- InGaSe2S in Cmc2_1: HSE06 hybrid DFT calculated band gap 1.76 eV